Simulation summary

SevenNet-0+D3(BJ) (machine-learned potential) predicts that Zn3CdS2Se2 (P3m1) (+2.4% uniaxial strain along [1-100]) has a volume of 22.6 Å³ per atom.

MACE-MPA-0 (machine-learned potential) predicts that Al3PAs2 (P3m1) has a volume of 22.4 Å³ per atom.

r2SCAN+rVV10 predicts that Ti2ZrPb3O9 (Cmmm) has a volume of 12.9 Å³ per atom.

MACE-MPA-0 (machine-learned potential) gives NbRuSr2O6 (P4/mmm) a volume of 13.2 Å³ per atom.